r2SCAN meta-GGA gives rhombohedral LuSF (R3̄m) an electron mass (in the ab plane) of 0.54 m_e and an electron mass (along c) of 0.66 m_e.

r2SCAN meta-GGA gives monoclinic NpNi₂Na₂S₄ (C2/m) a mean electron effective mass of 3.50 m_e.

r2SCAN meta-GGA predicts that monoclinic In₅Co₂Zr₂Hf₂ (P2/m) has a net magnetic moment of 0.0 μB/atom.

r2SCAN meta-GGA predicts that orthorhombic SnIn₄Ag (Fddd) has a states at Fermi level with spin-orbit coupling of 0.42 per eV per atom.

r2SCAN+rVV10 gives cubic Cr₄GaTe₈ (F4̄3m) a magnetisation of 0.37 T and a spin polarisation at Fermi level of 68 %.

r2SCAN+rVV10 gives hexagonal AuAgSr₂As₂ (P6̄m2) a sunlight absorbed by an opaque piece of 61 %, a daylight through a 10 nm film of 28 %, a width of hyperbolic range of 0.00 eV and a mean interband ε2 from 800 to 2500 nm of 6.4.

r2SCAN meta-GGA predicts that monoclinic NaRbAs₂O₆ (C2/c) has a mean electron effective mass of 0.56 m_e.

r2SCAN meta-GGA predicts that tetragonal Zn₅Ag₂Rh (I4/mmm) has a field gradient Vzz (Rh) of -1.38 ×10²¹ V/m², a field gradient's asymmetry (Rh) of 0.00, a field gradient Vzz (Ag) of 3.33 ×10²¹ V/m² and a field gradient's asymmetry (Ag) of 0.00.